We ran DFT (PBEsol) on the (100) surface of MgCuZn2Se4 (space group I-42m) (11.2 Å film) and found that its calculated direct gap E_g,dir is 1.237 eV.

We ran r2SCAN+D3(BJ)+SOC on La3ZnIn2 (space group P-3m1) (remark: doubtful: it includes the strain energy of another functional's geometry) and found that its formation energy is -0.52 eV atom⁻¹.

We ran PBEsol+D3(BJ) on the (010) surface of Cs2Se (space group Fdd2) (4.8 Å film) (remark: doubtful: it includes the strain energy of another functional's geometry) and found that its surface energy per unit area is 0.22 J/m².

When a neutral Cu interstitial defect in lutetium fluoride (space group Pm3̄m) (32-atom cell) is calculated with HSE06 hybrid DFT, the largest host-atom relaxation distance is 0.050 Å.

When SiSSe (space group P2₁/c) is calculated with PET-OMAD-S+D3(BJ) (machine-learned potential), the V/N is 22.6 Å³ per atom.

We ran HSE12s on a neutral P vacancy (6-fold site) in ScRu6P4 (space group P-6m2) (33-atom cell) and found that its average DOS within approximately ±0.4 eV of the Fermi level is 0.351 states/eV per atom.

We ran DFT (PBEsol) on a neutral O self-interstitial in Zr₈NO₃ (space group C2/m) (36-atom cell) and found that its average DOS within approximately ±0.4 eV of the Fermi level is 0.480 states/eV per atom.

When a (110)-oriented film of Mn₂Fe₃Co₂ (about 11 Å thick (on the ordered crystal's own axes)) is calculated with DFT (PBEsol), the net spin moment is 1.83 Bohr magnetons per atom.

We ran r2SCAN meta-GGA on a neutral Si vacancy (next to 8 Mo and 2 Si) in TaMo4Si3 (space group C2/c) (32-atom cell) and found that its mean outward relaxation of the nearest neighbours around the defect is -0.026 Å and its largest host-atom relaxation distance is 0.089 Å.

When Mn₂PtNi₉ (space group Cmmm) is calculated with TM, the average DOS within approximately ±0.4 eV of the Fermi level is 1.059 states/eV per atom, the spin polarisation near the Fermi level is -34.17 % and the maximum local spin moment is 3.451 μB.

We ran HSE06 hybrid DFT on a (112̄0)-oriented KIrSe₂ surface (space group R3̄m) (11.6 Å film) and found that its ionisation energy is 4.02 eV.

When a (100)-oriented LaIr₂Al₂ surface (space group P4/nmm) (8.5 Å film) is calculated with optB88-vdW (remark: doubtful: it includes the strain energy of another functional's geometry), the surface energy per unit area is 1.65 J/m².